DFT results

1. NpB6 [P4/mmm], neutral B vacancy (site 2 of 2), 28-atom cell: DFT-PBEsol computed gap between filled and empty levels 0.000 eV
2. AlB2-type MgB2 [P6/mmm], Sn substitutional on Mg, 1 out of 24: DFT (LDA) density of states within about 0.4 eV of the Fermi level 0.221 states/eV per atom